Computed values

[HSE06] Ca₆AuSb₂ (P-62m, No. 189), (10-10) surface plane, 21.3-Å-thick slab (remark: doubtful: the k-mesh, or the interpolation on it, may be too coarse): density of electronic states g(E) within roughly 0.2 eV on either side of the Fermi level = 0.194 states/eV per atom
[PBEsol] Ni₂MoGe₃ (Pmc2₁, No. 26), (1 1 0) surface plane, 9.8-Å-thick slab: density of electronic states g(E) within roughly 0.2 eV on either side of the Fermi level = 0.477 states/eV per atom
[PBEsol] Ca₇Pd₂Au₂ (Imm2, No. 44), (0 1 0) surface plane, 15.2-Å-thick slab: density of electronic states g(E) within roughly 0.2 eV on either side of the Fermi level = 0.569 states/eV per atom
[MS-B86bl] WAs₂ (Cmc2₁, No. 36): density of electronic states g(E) within roughly 0.2 eV on either side of the Fermi level = 0.203 states/eV per atom
[r2SCAN+SOC] WMo₂Si₆ (Fmmm, No. 69), (0 0 1) surface plane, 20.3-Å-thick slab: density of electronic states g(E) within roughly 0.2 eV on either side of the Fermi level = 0.238 states/eV per atom
[PBEsol+SOC] MnPt₂Al (P4/mmm, No. 123), (1 1 0) surface plane, 8.0-Å-thick slab (remark: not the ground state; doubtful): density of electronic states g(E) within roughly 0.2 eV on either side of the Fermi level = 0.487 states/eV per atom
[HSE06] La₆Co₂Pd (P-31m, No. 162), (11-20) surface plane, 10.4-Å-thick slab: density of electronic states g(E) within roughly 0.2 eV on either side of the Fermi level = 0.732 states/eV per atom
[HSE06] Mg6Pd2Cu (P-3m1), (11-20) surface, 9.1 Å film (remark: doubtful): density of electronic states g(E) within roughly 0.2 eV on either side of the Fermi level = 0.324 states/eV per atom
[HSE06] BaFeCoP₂ (I-4m2, No. 119): density of electronic states g(E) within roughly 0.2 eV on either side of the Fermi level = 0.255 states/eV per atom
[PBEsol] PdCo₂NiGe₂ (P3m1, No. 156), (11-20) surface plane, 4.0-Å-thick slab: density of electronic states g(E) within roughly 0.2 eV on either side of the Fermi level = 0.984 states/eV per atom, spin polarisation near the Fermi level = -46.65 %, largest atomic spin magnetic moment = 1.597 μB
[r2SCAN] V₅W₄Ru, (101) slab, parent-cubic {510} orientation, with a thickness of about 9 Å: density of electronic states g(E) within roughly 0.2 eV on either side of the Fermi level = 0.875 states/eV per atom
[r2SCAN+rVV10] Ca₃CuN₂O (P4/mmm, No. 123), (1 1 0) surface plane, 12.3-Å-thick slab: density of electronic states g(E) within roughly 0.2 eV on either side of the Fermi level = 0.591 states/eV per atom